{"formula": "intermetallic MgAl", "sg": "#166", "xc": "DFT-LDA", "electronic DOS in a window of about ±0.2 eV centered on the Fermi energy [states/eV per atom]": 0.411, "mean Fermi speed [10⁵ m/s]": 11.66}